Q: What does r2SCAN give for crystalline TaZrC$_2$ on top of amorphous zirconia, interfacial oxygen 2 nm⁻² (remark: a learned potential made the glass)?
A: The work function of the parted electrode is 5.374 eV and the unrelaxed work of separation is 3.778 J/m².

Task: estimate the r2SCAN result for crystalline V$_3$TiN$_4$ on top of amorphous hafnium oxide, interfacial oxygen 7 nm⁻² (remark: a learned potential made the glass).
Answer: work function of the parted electrode 5.677 eV

Task: estimate the r2SCAN result for crystalline Mo$_3$W on top of amorphous hafnium oxide, interfacial oxygen 7 nm⁻² (remark: a learned potential made the glass).
Answer: work function of the parted electrode 5.623 eV and unrelaxed work of separation 2.979 J/m²

Task: estimate the r2SCAN result for manganese on top of amorphous hafnium silicate (remark: a learned potential made the glass).
Answer: work function of the parted electrode 4.306 eV and unrelaxed work of separation 1.626 J/m²

Q: What does r2SCAN give for crystalline NiW on top of amorphous hafnium silicate, interfacial oxygen 7 nm⁻² (remark: a learned potential made the glass)?
A: The work function of the parted electrode is 5.404 eV and the unrelaxed work of separation is 1.174 J/m².

Q: What does r2SCAN give for Ir$_3$Al on top of amorphous alumina (remark: a learned potential made the glass)?
A: The work function of the parted electrode is 4.603 eV and the unrelaxed work of separation is 2.016 J/m².

Task: estimate the r2SCAN result for Ru$_3$Ti on top of amorphous alumina (remark: a learned potential made the glass).
Answer: work function of the parted electrode 3.960 eV and unrelaxed work of separation 2.384 J/m²

Task: estimate the r2SCAN result for Al$_3$Ir on top of amorphous hafnium oxide (remark: a learned potential made the glass).
Answer: work function of the parted electrode 4.114 eV and unrelaxed work of separation 2.182 J/m²

Q: What does r2SCAN give for Cu3Pt on amorphous ZrO2 (remark: a learned potential made the glass)?
A: The work function of the parted electrode is 4.553 eV and the unrelaxed work of separation is 1.433 J/m².

Q: What does r2SCAN give for crystalline rhodium on top of amorphous alumina (remark: a learned potential made the glass)?
A: The work function of the parted electrode is 5.107 eV and the unrelaxed work of separation is 1.242 J/m².

Task: estimate the r2SCAN result for crystalline Nb$_3$TaN$_4$ on top of amorphous hafnium oxide, interfacial oxygen 4.5 nm⁻² (remark: a learned potential made the glass).
Answer: work function of the parted electrode 6.110 eV

Task: estimate the r2SCAN result for crystalline Mo$_3$TiN$_4$ on top of amorphous alumina (remark: a learned potential made the glass).
Answer: work function of the parted electrode 3.443 eV and unrelaxed work of separation 1.458 J/m²

Q: What does r2SCAN give for IrTa on amorphous HfO2 (remark: a learned potential made the glass)?
A: The work function of the parted electrode is 4.110 eV and the unrelaxed work of separation is 3.532 J/m².

Q: What does r2SCAN give for largely disordered Pb$_3$Be on top of amorphous zirconia, interfacial oxygen 7 nm⁻² (remark: a learned potential made the glass)?
A: The work function of the parted electrode is 4.601 eV.

Task: estimate the r2SCAN result for Sr$_3$Nb on top of amorphous hafnium oxide (remark: a learned potential made the glass).
Answer: work function of the parted electrode 2.646 eV

Q: What does r2SCAN give for crystalline Ti3YC4 on amorphous Al2O3 (remark: a learned potential made the glass)?
A: The work function of the parted electrode is 4.088 eV and the unrelaxed work of separation is 3.973 J/m².

Q: What does r2SCAN give for NiZr on top of amorphous hafnium silicate (remark: a learned potential made the glass)?
A: The work function of the parted electrode is 3.224 eV and the unrelaxed work of separation is 2.310 J/m².

Task: estimate the r2SCAN result for Ta3Hf on amorphous Al2O3 (remark: a learned potential made the glass).
Answer: work function of the parted electrode 3.650 eV and unrelaxed work of separation 3.364 J/m²

Task: estimate the r2SCAN result for Zr3Ru on amorphous HfSiO4 (remark: a learned potential made the glass).
Answer: work function of the parted electrode 3.193 eV and unrelaxed work of separation 2.884 J/m²

Task: estimate the r2SCAN result for largely disordered BeZn on top of amorphous hafnium oxide, interfacial oxygen 7 nm⁻² (remark: a learned potential made the glass).
Answer: work function of the parted electrode 4.749 eV

Q: What does r2SCAN give for crystalline Sc$_3$Hf on top of amorphous hafnium oxide, interfacial oxygen 2 nm⁻² (remark: a learned potential made the glass)?
A: The work function of the parted electrode is 3.467 eV and the unrelaxed work of separation is 4.112 J/m².

Task: estimate the r2SCAN result for Ta on amorphous HfO2 (remark: a learned potential made the glass).
Answer: work function of the parted electrode 4.005 eV and unrelaxed work of separation 3.401 J/m²

Q: What does r2SCAN give for crystalline Hf$_3$MoC$_4$ on top of amorphous alumina, interfacial oxygen 4.5 nm⁻² (remark: a learned potential made the glass)?
A: The work function of the parted electrode is 4.816 eV.

Task: estimate the r2SCAN result for crystalline MoNbC2 on amorphous ZrO2 (remark: a learned potential made the glass).
Answer: work function of the parted electrode 3.891 eV and unrelaxed work of separation 1.443 J/m²

Q: What does r2SCAN give for crystalline IrRu on top of amorphous alumina (remark: a learned potential made the glass)?
A: The work function of the parted electrode is 5.312 eV and the unrelaxed work of separation is 1.388 J/m².

Task: estimate the r2SCAN result for AlCu on top of amorphous alumina (remark: a learned potential made the glass).
Answer: work function of the parted electrode 4.316 eV and unrelaxed work of separation 1.439 J/m²

Task: estimate the r2SCAN result for crystalline W$_3$Nb on top of amorphous zirconia, interfacial oxygen 7 nm⁻² (remark: a learned potential made the glass).
Answer: work function of the parted electrode 5.264 eV and unrelaxed work of separation 2.303 J/m²

Task: estimate the r2SCAN result for crystalline HfMo on amorphous ZrO2 with 4.5 O/nm² between them (remark: a learned potential made the glass).
Answer: work function of the parted electrode 4.172 eV and unrelaxed work of separation 3.896 J/m²

Task: estimate the r2SCAN result for BeSr on top of amorphous zirconia (remark: a learned potential made the glass).
Answer: work function of the parted electrode 2.821 eV and unrelaxed work of separation 3.130 J/m²

Task: estimate the r2SCAN result for Lu3Ga on amorphous Al2O3 (remark: a learned potential made the glass).
Answer: work function of the parted electrode 3.064 eV and unrelaxed work of separation 3.716 J/m²

Q: What does r2SCAN give for Ru on amorphous ZrO2 (remark: a learned potential made the glass)?
A: The work function of the parted electrode is 4.563 eV and the unrelaxed work of separation is 2.042 J/m².

Task: estimate the r2SCAN result for largely disordered Be$_3$Sc on top of amorphous hafnium silicate (remark: a learned potential made the glass).
Answer: work function of the parted electrode 3.082 eV and unrelaxed work of separation 2.751 J/m²